Computed values

At the DFT-r2SCAN level, Sr$_3$Pd$_4$P$_4$ (Pmmm) shows an average Bader charge of Sr of 1.42 e, an average Bader charge of Pd of -0.38 e and an average Bader charge of P of -0.69 e.

According to r2SCAN+U, PbCu$_3$TeO$_7$ (Pnma) has an average Bader charge of Pb of 1.45 e, an average Bader charge of Cu of 1.22 e, an average Bader charge of Te of 3.38 e and an average Bader charge of O of -1.21 e.